First-principles data

| compound | symmetry | system | method | result |
|---|---|---|---|---|
| Ga3Cu3Te4Se2 | C2 | (60-1)-oriented surface | r2SCAN+rVV10 | specific surface energy 0.6 J m⁻² |
| Hg2CaSe2S | Cmc21 | - | r2SCAN | optical dielectric constant calculated with r2SCAN 6.75 |